Simulation summary

Calculations on the ZrS₂/MoₓW₁₋ₓSe₂ (x = 0.25) vdW heterojunction with r2SCAN+rVV10 with HSE06 band edges (remark: this method failed a lab check: barrier for holes) yield a valence-band edge of Mo₀.₂₅W₀.₇₅Se₂ above that of ZrS₂ of 1.58 eV. With r2SCAN+rVV10 with HSE06 band edges, we obtain for WSeS on PdSe2 (remark: this method failed a lab check: barrier for holes) a valence-band edge of PdSe₂ above that of WSeS of -0.0707 eV. Calculations on the PtS₂/TiNBr vdW heterojunction with r2SCAN+rVV10 with HSE06 band edges (remark: this method failed a lab check: barrier for holes) yield a valence-band edge of TiNBr above that of PtS₂ of -0.0323 eV. With r2SCAN+rVV10 with HSE06 band edges, we obtain for the AlOCl/SnS vdW heterojunction (remark: this method failed a lab check: barrier for holes) a valence-band edge of SnS above that of AlOCl of 3.87 eV. Calculations on In2Se3-tet on WTeSe with r2SCAN+rVV10 with HSE06 band edges (remark: this method failed a lab check: barrier for holes) yield a valence-band edge of WTeSe above that of In₂Se₃-tet of 0.0647 eV. With r2SCAN+rVV10 with HSE06 band edges, we obtain for the PbI₂/WSeTe vdW heterojunction (remark: this method failed a lab check: barrier for holes) a valence-band edge of WSeTe above that of PbI₂ of 2.13 eV. Calculations on the In2Se3-tet/GeS vdW heterojunction with r2SCAN+rVV10 with HSE06 band edges (remark: this method failed a lab check: barrier for holes) yield a valence-band edge of GeS above that of In₂Se₃-tet of 0.0174 eV. With r2SCAN+rVV10 with HSE06 band edges, we obtain for the PtO₂/SnS₂ vdW heterojunction (remark: this method failed a lab check: barrier for holes) a valence-band edge of SnS₂ above that of PtO₂ of 0.782 eV. With r2SCAN+rVV10 with HSE06 band edges, we obtain for the MgBr₂/Bi₂Se₃ vdW heterojunction (remark: this method failed a lab check: barrier for holes) a valence-band edge of Bi₂Se₃ above that of MgBr₂ of 1.73 eV. With r2SCAN+rVV10 with HSE06 band edges, we obtain for MgBr2 on MoSi2N4 (remark: this method failed a lab check: barrier for holes) a valence-band edge of MoSi₂N₄ above that of MgBr₂ of 2.10 eV. Calculations on the PtTe₂/WSSe vdW heterojunction with r2SCAN+rVV10 with HSE06 band edges (remark: this method failed a lab check: barrier for holes) yield a valence-band edge of WSSe above that of PtTe₂ of -0.678 eV. Calculations on the CaFI/SnS vdW heterojunction with r2SCAN+rVV10 with HSE06 band edges (remark: this method failed a lab check: barrier for holes) yield a valence-band edge of SnS above that of CaFI of 2.06 eV.